First-principles data

crystal & symmetry & case & theory & remark & result \\
\hline
Al4Cu & Immm & (110) surface, 9.0 Å thick film & GGA-PBE & - & density of states within about 0.2 eV of the Fermi level 0.397 states/eV per atom \\
ε-Ag3Sn & Pmmn & (100) surface, 12.2 Å film & PBE+D3(BJ) & - & density of states within about 0.2 eV of the Fermi level 0.282 states/eV per atom \\
LaLu & - & (11-20) film, approx. thickness 11 Å, Sc instead of the outermost La & r²SCAN & - & density of states within about 0.2 eV of the Fermi level 1.741 states/eV per atom \\
B27-titanium monoboride & - & - & revPBE & - & density of states within about 0.2 eV of the Fermi level 0.490 states/eV per atom \\
3R-niobium disulfide & R3m & sheet, 2L & rev-vdW-DF2 & - & density of states within about 0.2 eV of the Fermi level 0.874 states/eV per atom \\
TaCrN2 & Cm & (010) surface, 4.1 Å thick film & GGA-PBEsol & not the ground state & density of states within about 0.2 eV of the Fermi level 0.698 states/eV per atom; spin polarisation near the Fermi level -12.46 %; largest spin moment on one atom 1.250 μB \\
NbMnP2 & P-3m1 & (10-10) surface, 11.5 Å thick film & optB86b-vdW & - & density of states within about 0.2 eV of the Fermi level 0.637 states/eV per atom; spin polarisation near the Fermi level -18.79 %; largest spin moment on one atom 2.910 μB \\
MnP-type nickel germanide & - & (100) surface, 13.3 Å thick film & revPBE & - & density of states within about 0.2 eV of the Fermi level 0.458 states/eV per atom \\
NbTiSi4 & F222 & (110) surface, 8.3 Å thick film & GGA-PBE & - & density of states within about 0.2 eV of the Fermi level 0.464 states/eV per atom \\
bcc tantalum & - & (001) surface, 6.6 Å thick film & GGA-PBE & - & density of states within about 0.2 eV of the Fermi level 1.253 states/eV per atom \\
Fe2PtPd & I4/mmm & (100) surface, 7.6 Å film & GGA-PBEsol & - & density of states within about 0.2 eV of the Fermi level 1.000 states/eV per atom; spin polarisation near the Fermi level -64.42 %; largest spin moment on one atom 3.101 μB \\
CoNiSbI & P3m1 & - & GGA-PBEsol & - & density of states within about 0.2 eV of the Fermi level 0.768 states/eV per atom \\